Simulation summary

When SiO2 (amorphous, fused quartz) is measured, the Young's modulus is 72.4 GPa. When SiO2 (amorphous, fused silica) is measured, the shear modulus is 32 GPa. r2SCAN+rVV10 gives SiO2 in C2/m (spin-paired calculation) a shear modulus G of 27.3 GPa and a tensile modulus of 64.6 GPa.